{"formula": "borophosphosilicate glass with three B and two P to 14 Si (modelled as Si28B6P4O75)", "case": "reaction P-O + HCl → P-Cl + H-O of one molecule with one P-O bond, at one 1.57 Å bond picked for a low transition state, with the attacked P bonded to 4 O, and the leaving O to 1 P and 1 Si at an angle of 151° to the bond, before the molecule comes", "xc": "r2SCAN+rVV10", "remark": "the glass is a bond-switching model", "attacked-P Bader charge [e]": 3.77, "QTAIM charge of the leaving O atom [e]": -1.60}